DFT results

InB3P2As2 (space group P3m1)
functional: rMS-RPBEl
enthalpy of formation: -0.1 eV per atom

TiNi3In2 (space group P4/mmm)
functional: LDA
remark: doubtful: it includes the strain energy of another functional's geometry
enthalpy of formation: -0.3 eV per atom

Cu3GeN (space group Pm-3m)
functional: TM
enthalpy of formation: 0.4 eV per atom

RbCaSbI6 (space group P312)
functional: MACE-MPA-0+D3(BJ) (machine-learned potential)
enthalpy of formation: -1.4 eV per atom

BaZnAgGe2 (space group I-4m2)
functional: PET-OMAD-S (machine-learned potential)
enthalpy of formation: -0.4 eV per atom

ZrNiSi (space group P-62m)
functional: HSE06
remark: doubtful: it includes the strain energy of another functional's geometry
enthalpy of formation: -0.9 eV per atom

Mg2CdZnSe3S (space group Amm2)
functional: AM05
enthalpy of formation: -0.9 eV per atom

Hg5S2Se3 (space group Imm2)
functional: PET-MAD-S 1.6 (machine-learned potential)
enthalpy of formation: -0.2 eV per atom

Y4As3Sb (space group Cmmm)
functional: r²SCAN
enthalpy of formation: -1.7 eV per atom

TiIn3 (space group I4/mmm)
functional: r²SCAN-L
enthalpy of formation: -0.1 eV per atom

Cu3Ti (space group Fm-3m)
functional: PET-OMat-S (machine-learned potential)
enthalpy of formation: -0.1 eV per atom

CaGeTe2 (space group R-3m)
functional: r²SCAN
enthalpy of formation: -0.9 eV per atom

Au3VS2Te2 (space group Cmm2)
functional: SCAN
remark: doubtful: it includes the strain energy of another functional's geometry
enthalpy of formation: -0.3 eV per atom

In3Al2N5 (space group Imm2)
functional: r²SCAN
enthalpy of formation: -0.7 eV per atom

Cu2Au2Ag (space group C2/c)
functional: HSE06
enthalpy of formation: 0.0 eV per atom

Ga2S2Te (space group I41md)
functional: WC
enthalpy of formation: -0.6 eV per atom

GeHgSe2 (space group R3m)
functional: rVV10
enthalpy of formation: 0.0 eV per atom

MgZn5S5Se (space group Cm)
functional: PBEsol
enthalpy of formation: -0.9 eV per atom

K2Mg2PAs (space group P4mm)
functional: LAK
enthalpy of formation: -0.8 eV per atom

Sc3N (space group R-3c)
functional: MS1
remark: doubtful: it includes the strain energy of another functional's geometry
enthalpy of formation: -0.9 eV per atom

LaAuZnP2 (space group P3m1)
functional: PET-OMat-S (machine-learned potential)
enthalpy of formation: -0.8 eV per atom

TiMoRu3Co3 (space group P4mm)
functional: PBEsol
enthalpy of formation: -0.1 eV per atom

GaAl4P4Sb (space group R3m)
functional: PBEsol
enthalpy of formation: -0.4 eV per atom

AlB2-type ZrB2 (space group P6/mmm)
functional: RPA@r²SCAN
enthalpy of formation: -1.1 eV per atom
expt.: formation enthalpy = -73.8 kcal/mol (298 K)